Ta5Ga3C (No. 193), (11-22) facet / r2SCAN meta-GGA / workfunction: 4.39 eV